bare Mo(110), C atom (in C6H16NSi; bonded to H, N and 2 C; one of 2 alike) of reacted SiH3(NiPr2) (split into C6H16NSi (on Mo) and H (on Mo)), coverage 0.89 per nm² | r2SCAN ΔSCF on r2SCAN+rVV10 geometries (remark: its lab check passed, but had no case like this; other products may be lower; the hole is probably overscreened in this small cell; a charge-transfer final state, so the main line may lie higher) | core-level C 1s binding energy (from the Fermi level, calibrated to one measured line): 286.00 eV
bare TiN(100) slab, RuO4 adsorbed on a full inhibitor layer of isopropanol (bound by iPrOH → C3H7O* + ½ H2; 5.0 per nm²), in-plane cell area 1.78 nm² | transition-state theory on rev-vdW-DF2//r2SCAN+rVV10 (remark: not checked against measurements; with estimated vibrations) | Arrhenius activation energy of molecular desorption (250 °C): 3.76 eV | log10 of the rate constant of molecular desorption in s⁻¹ (150 °C): -27.0 | log10 of the rate constant of molecular desorption in s⁻¹ (250 °C): -18.4 | log10 of the rate constant of molecular desorption in s⁻¹ (350 °C): -12.6
H-terminated Si(001)-(2×1), reaction Si2H6(g) + H* → Si2H5* + H2(g) (exchange with a surface group; the molecule's Si atom gives one of its own H atoms to the leaving group, and takes the surface's) at a surface Ge atom next to Si, in-plane supercell area 2.36 nm² | r2SCAN+rVV10 | lower bound on the transition state's imaginary frequency: 879 cm-1
Ru(OH)* → RuO* + H* on Ru(10-11) | rev-vdW-DF2 (remark: a much lower path may exist) | O-H distance in the transition state (breaking bond): 1.24 Å | magnitude of the transition state's imaginary frequency (rigid slab): 1241 cm-1 | net Bader charge on the adsorbate in the transition state: -0.50 e | zero-point correction to the forward barrier: -0.17 eV